Calculated properties

1L-In₂O₃ (α-In₂Se₃ type), in a form that is polar, but stacked as AbBaC, on the polar form's lattice by DFT (LDA) (remark: not checked against measurements) => energy relative to the polar form -0.83 meV per 5-atom cell
a-InGaO (In:Ga = 1:1), O atom (bonded to 2 In and 1 Ga; 3.17 Å from the defect) at an O vacancy holding one H (charge +1; as H on metal; the missing O was bonded to 1 In and 2 Ga; nearest metals Ga at 1.6 Å, In at 2.2 Å, Ga at 2.8 Å, In at 3.4 Å and Ga at 3.6 Å) by LAK on r2SCAN geometries (remark: such values missed their lab check; a learned potential made the glass; includes a lasting rearrangement of the glass) => quadrupole coupling C_Q of ¹⁷O 4.88 MHz
zinc-blende InSb, iodine at the antimony position by HSE06 + a hydrogenic model with r2SCAN's band mass (remark: an unsure finite-size correction; spin-orbit coupling matters here, and is left out; this method missed its lab check) => transition level above valence band (+2/+1) 0.36 eV, transition level below conduction band (+2/+1) 0.00 eV, transition level above valence band (+1/0) 0.36 eV, transition level below conduction band (+1/0) 0.00 eV
reaction Ni(dmap)2* → Ni(dmap)* + dmap* on Al/Ni-terminated NiAl(110) precovered with 11.0 H per nm², 1.64 nm² cell, dmap: 1-dimethylamino-2-propoxide by RPBE//rev-vdW-DF2 (remark: the barrier may be far too high, as the path may not begin at the reactant's lowest pose; the saddle has no imaginary mode on a rigid slab; the surface itself rearranges; a lower path may have been missed; DFT didn't follow the whole path) => activation barrier from the adsorbed reactant 0.71 eV
SiH(CH₃)₂* → Si(CH₃)₂* + H* on Pt(111) by r2SCAN+rVV10//rev-vdW-DF2 (remark: the same calculation in rev-vdW-DF2 missed its lab check; no saddle was found on the path) => energy of the proposed path's top above the adsorbed reactant 0.01 eV
a free-standing (001) film of 8 cation layers cut from polar orthorhombic (Pca21) ZrO2, polar axis c, 1×2 cell, with 1 × (O²⁻ added on the positive face and O²⁻ taken off on the negative face) per 53 Å² cell by LDA on r2SCAN+rVV10 geometries (remark: not checked against measurements) => vacuum level at the polarization's positive face minus that at its negative face -0.42 eV
Mo3Si (space group Pm-3n), Re on Si's site, rich limits set by the pure elements or spontaneous vacancies, ignoring other compounds by PBEsol on r2SCAN geometries (remark: not checked against measurements) => solution energy (Mo-rich, Re from bulk Re) 0.70 eV, solution energy (Si-rich, Re from bulk Re) 2.18 eV
2H-MoS₂, pair made of titanium at the molybdenum position and hydrogen at an interstitial site, 2H structure with measured lattice constants, Cs-symmetric defect in charge state -1 by DFT-r2SCAN (remark: the structure may be metastable in r2SCAN) => bond length H-S (at the defect) 1.355 Å, net spin moment 0 μB
freestanding (110)-oriented rutile GeO₂ (P42/mnm) film 6 cation layers thick, 2 Al_Ge and 1 V_O in a bare 2×1 cell of 36 Å², dopants in the first subsurface cation layer by r2SCAN+rVV10 (remark: not checked against measurements; the k-mesh can miss a band edge) => ionisation energy (face near the dopants) 5.98 eV, ionisation energy (far face) 8.17 eV, electron affinity (face near the dopants) 5.28 eV, electron affinity (far face) 7.47 eV, calculated band gap (counting any surface states) 0.70 eV
bulk HfF4 (space group C2/c), etch reaction HfF4(s) + DME(g) → HfF4(DME)(g) (DME = 1,2-dimethoxyethane) by r2SCAN+rVV10 => overall reaction energy per atom removed 1.21 eV
Si-terminated C49-TiSi₂(021) with one Ti atom 1.0 Å below the surface replaced by Ru, a shortest, c intermediate, b longest axis by rev-vdW-DF2 (remark: the real surface would probably be partly covered by its own adatoms) => height of Ru above the clean surface's top atoms -1.41 Å, displacement of Ru from the lattice site 0.39 Å, distance from Ru to the nearest Si 2.37 Å, Bader charge of Ru -0.80 e, largest displacement of a host atom 0.36 Å
the gas-phase ligand exchange In(C2H5)F2 + Zn(C2H5)2 → In(C2H5)2F + Zn(C2H5)F by transition-state theory with Eckart tunneling on ωB97M-V//ωB97X-D3(BJ) (remark: not checked against measurements; overstated, as the saddle lies below the reactants; the pair may be trapped as a complex) => log10 of the rate constant in cm³ molecule⁻¹ s⁻¹ (100 °C, high-pressure limit) -9.8, log10 of the rate constant in cm³ molecule⁻¹ s⁻¹ (200 °C, high-pressure limit) -10.8, log10 of the rate constant in cm³ molecule⁻¹ s⁻¹ (300 °C, high-pressure limit) -11.7, log10 of the rate constant in cm³ molecule⁻¹ s⁻¹ (400 °C, high-pressure limit) -12.3
the gas-phase protolysis Ga(CH3O)2(CH3) + CH3OH → Ga(CH3O)3 + CH4 by PW6B95-D3(BJ)//ωB97X-D3(BJ) (remark: the same calculation in ωB97M-V missed its lab check on activation energies) => activation enthalpy at 298 K (from separated reactants, singlet path) 70.0 kJ/mol
tantalum nitride TaN (space group P6̄2m), bismuth diffusion via vacancies, occupying the Ta lattice site, associated with a missing Ta atom by RPBE on r2SCAN geometries (remark: not checked against measurements; may not be converged with the cell's size) => solute-vacancy binding energy (positive if they attract) 0.08 eV
β-Si₃N₄, palladium at the silicon position, charge -1, spin 3/2, about Cs symmetry, nucleus: N with 2 Si at 1.68 Å and 1 Pd at 1.95 Å, 1.95 Å from the atom with the most spin by DFT-HSE06 (remark: the ground state is unsure) => isotropic ¹⁴N hyperfine coupling a 13.3 MHz, axial ¹⁴N hyperfine coupling b (A∥ = a + 2b) -3.12 MHz, quadrupole coupling eQVzz/h of ¹⁴N -1.45 MHz, field-gradient asymmetry η 0.68, net spin on the atom (in its Voronoi cell) 0.367 electrons, net s spin on the atom (in its PAW sphere) 0.017 electrons
amorphous In-Ga-Zn-O (In:Ga:Zn = 3:1:2), In atom (bonded to 6 O; 3.97 Å from the defect) at an O vacancy with one H 3.3 Å away (charge -1; as H on metal; the missing O was bonded to 3 In and 1 Zn; the metals nearest to the vacant site are In at 1.7 Å, In at 2.1 Å, In at 2.5 Å, In at 2.7 Å and Zn at 3.7 Å) by LAK on r2SCAN geometries (remark: such values missed their lab check, which had only other elements; a learned potential made the glass; it may ionize in a larger cell; metals trap two of the electrons, and in HSE06 such forms are almost never as stable as charge +1) => quadrupole coupling C_Q of ¹¹⁵In -263 MHz
amorphous phase of Si₄O₅N₂, reaction Si-N + HBr → Si-Br + H-N of one molecule with one Si-N bond, one representative bond, length 1.73 Å, reacting Si center with 2 O and 2 N neighbors, departing N with 3 Si at 123° and 125° relative to the bond by r2SCAN+rVV10 (remark: barely checked against measurements; a learned potential made the glass; probably about 0.2 eV too low, to judge by coupled cluster on molecules; the attacked bond doesn't fully break) => transition-state energy (relative to the free gas and the empty glass) 1.44 eV, activation barrier (from the molecule's lowest state beside the bond) 0.58 eV
Mo(NH₂)Br₄(a) + H(a) → Mo(NH₂)Br₃(a) + HBr(a) step on a β-Mo₂N(001) slab with both Mo and N in the terminating layer by r2SCAN+rVV10//rev-vdW-DF2 (remark: the same calculation in rev-vdW-DF2 missed its lab check; may include the slab's own magnetism; the path's real top is probably higher; only an estimate, as no saddle converged) => activation barrier from the separately adsorbed reactants 2.64 eV
Al(N(CH₃)₂)2(C5H5)_ads → Al(N(CH₃)₂)(C5H5)_ads + N(CH₃)₂_ads on the Al-terminated Ni₂Al₃ (101̄1) surface by rev-vdW-DF2 (remark: this method missed its lab check) => energy of the transition state relative to the gas-phase reactant -2.41 eV
aqueous cleavage of the Si-O bond of Si(OH)3-OGe(OH)3 (a cluster model of SiGe's oxide) by OH⁻ with N(CH3)4⁺, 3 additional explicit water molecules, 1 M preassociated etchant, associative pathway by LC-ωPBE-D3(BJ)/SMD//B3LYP-D4 (remark: this method missed its lab check) => Gibbs energy barrier at 25 °C (largest rise from the reactants or any minimum reached first) 42.3 kJ/mol, log10 of the Eyring rate per bond in s⁻¹ (25 °C, 1 mol/L of preassociated etchant) 5.4
(101) face of α-cristobalite (SiO₂) bearing 4.9 single silanols (≡Si–OH) per square nanometre, reaction O-Ta(NMe2)4* → O-Ta(NMe2)2(NMeCH2)* + HNMe2 (hydrogen transfer between ligands; following O-H* + Ta(NMe2)5 → O-Ta(NMe2)4* + HNMe2; the grafted Ta is bonded to one O of the surface), computational cell spanning 1.63 nm^2 by transition-state theory on HSE06-D3(BJ)//r2SCAN+rVV10 (remark: not checked against measurements; a lower path may exist) => log10 of the rate constant of crossing the barrier in s⁻¹ (100 °C) -6.2, log10 of the rate constant of crossing the barrier in s⁻¹ (200 °C) -2.2, log10 of the rate constant of crossing the barrier in s⁻¹ (300 °C) 0.5, log10 of the rate constant of crossing the barrier in s⁻¹ (400 °C) 2.3
intermediate of the gas-phase protolysis Ru(Me-amd)2(CO)2 + HCl → Ru(Me-amd)Cl(CO)2 + HMe-amd, singlet, whose only reacting bonds are the old Ru-N and the new H-N; HMe-amd: N,N'-dimethylacetamidine, Me-amd: N,N'-dimethylacetamidinate by PBE0-D3(BJ)//ωB97X-D3(BJ) (remark: not checked against measurements) => enthalpy at 298 K relative to the separated reactants -45.5 kJ/mol
amorphous phase of TiO₂, reaction Ti-O + CH3OH → Ti-OCH3 + H-O of one molecule with one Ti-O bond, a single 1.93 Å bond, picked for its low product energy, between the attacked Ti (bound to 5 O) and the leaving O (bound to 2 Ti, bond angle 155°) by rev-vdW-DF2 on r2SCAN+rVV10 geometries (remark: barely checked against measurements; a learned potential made the glass; other bonds change too; probably about 0.2 eV too low, to judge by coupled cluster on molecules; the search is unsure in glasses with a metal; the attacked bond doesn't fully break) => activation barrier (from the molecule's lowest state beside the bond) 1.29 eV
interstitial O in amorphous In-Zn oxide (In:Zn = 5:1), at a site where it rests at charge 0 as a peroxide ion, with O bonded to In at 2.19 Å, In at 2.20 Å, In at 2.64 Å, and O bonded to In at 2.13 Å, In at 2.29 Å by HSE06 (relaxed in HSE06) (remark: a learned potential made the glass; not checked against measurements, and a related check on crystals missed; one site in one model; includes a lasting rearrangement of the glass) => transition level above valence band (0/-2) 1.41 eV
the reaction chd* → cyclo[CH2CHCHCHCHCH]* + H* on Ir(111) precovered with 1.9 (Cp) per nm², 1.61 nm² cell, chd: 1,3-cyclohexadiene by optB88-vdW//rev-vdW-DF2 (remark: the same calculation in rev-vdW-DF2 missed its lab check on clean surfaces' barriers; the layer has a lower arrangement that the search missed; the clean surface's cell may differ in width) => energy of the transition state less that on the clean surface, both relative to the gas 0.50 eV
decomposition of the NO adsorbate to N and O adatoms on mixed Si/Ti-terminated Ti₅Si₃(0001) by harmonic transition-state theory on r2SCAN+rVV10//rev-vdW-DF2 (remark: the same calculation in rev-vdW-DF2 missed its lab check on barriers; run without spin, with rev-vdW-DF2's change with spin added; the program warned about an electronic state; an adsorbed atom has sunk below the surface) => log10 of the backward rate constant in s⁻¹ (300 °C, per site at unit coverages) -47.3
an O vacancy near the interface of SiO2 on 4H-SiC(11-20), 0.0 Å into the amorphous SiO2 from interface 1, total charge +1, reaction: Si-H-Si → Si-Si + H on a nearby anion by HISS (remark: one path at one site in one model; not checked against measurements) => forward barrier 1.99 eV, reverse barrier 2.00 eV, reaction energy (final less initial state) -0.01 eV
perovskite CaTiO3 with 1 Na for Ca and 1 Nb for Ti in 8 formula units, one quasi-random cell, stress-free, space group P1, pseudocubic axes a ≤ b ≤ c by r2SCAN+rVV10 (remark: not checked against measurements; the perovskite cell's tilts and polarity may come from its cation order) => mean bond angle at the anions that join octahedra 154.0 degrees, largest deviation of a cell angle from 90° 1.0 degrees
α-Al₂O₃, pair made of carbon at the oxygen position and carbon at the oxygen position, charge +1, spin 1/2, about C1 symmetry, nucleus: Al with 3 O at 1.74 to 1.80 Å and 2 C at 2.02 to 2.06 Å, 2.02 Å from the atom with the most spin by r2SCAN on HSE06 geometries (remark: the isotropic part lacks core polarization) => isotropic ²⁷Al hyperfine coupling a 16.2 MHz, axial ²⁷Al hyperfine coupling b (A∥ = a + 2b) 2.82 MHz
β-Ga₂O₃(010) terminated by 5.8 singly coordinated and 5.8 bridging OH per nm², reaction O-H* + SiH3(NiPr2) → O-SiH3* + HNiPr2 (first ligand exchange), computational cell spanning 1.37 nm^2 by transition-state theory on rev-vdW-DF2//r2SCAN+rVV10 (remark: r2SCAN+rVV10 missed its lab check on barriers; other bonds change too) => log10 of the rate constant of crossing the barrier in s⁻¹ (from the adsorbed state, 100 °C) 6.4, log10 of the rate constant of crossing the barrier in s⁻¹ (from the adsorbed state, 200 °C) 7.5, log10 of the rate constant of crossing the barrier in s⁻¹ (from the adsorbed state, 300 °C) 8.1, log10 of the rate constant of crossing the barrier in s⁻¹ (from the adsorbed state, 400 °C) 8.6
MgZnO₂:Zr (space group Pmc2₁) with Zr substituting 6.25% of Mg, [Zr_Mg] = 1.3×10²¹ cm⁻³, ordered alloy host at its undoped r2SCAN lattice constants, with a periodic neutral impurity array by DFT-r2SCAN (remark: not checked against measurements) => change from spin-orbit coupling in the Fermi level's depth in the band (undoped host with as many electrons in rigid bands) -0.001 eV
magnesocene adsorbed on clean Ta(110), molecular adsorption, coverage 0.81 nm⁻² by r2SCAN+rVV10 (remark: this method missed its lab check; partly dissociated, with a bond stretched by over 18%; at best metastable, as a reacted form is lower in r2SCAN+rVV10) => adsorption energy (negative if bound) -4.20 eV